{"formula": "Fe1 Na3 O4", "sg": "I4/mmm, No. 139", "xc": "DFT (LDA)", "remark": "not the ground state", "electronic DOS in a window of about ±0.2 eV centered on the Fermi energy [states/eV per atom]": 0.571, "spin polarization near EF [%]": -16.83, "largest atomic spin magnetic moment [μB]": 2.744}
{"formula": "Mg3HfTi2Ag6", "sg": "Cmmm", "case": "+2% uniaxial strain along [100]", "xc": "SCAN", "net magnetization [μB per atom]": 0.25}
{"formula": "ordered NbVRuAl₀.₇₅Ga₀.₂₅", "sg": "P4̄3m, No. 215", "xc": "DFT-r2SCAN", "E_form [eV atom⁻¹]": -0.52}
{"formula": "Ba1 Ni1 O6 Sb1 Sr1", "sg": "F4̄3m, No. 216", "case": "(001) biaxial strain, ε = +1%", "xc": "PBEsol+DMFT", "largest paramagnetic-state d-shell local moment at long times [μB]": 0.670, "largest instantaneous d-shell magnetic moment [μB]": 1.390, "QP mass enhancement": 2.434}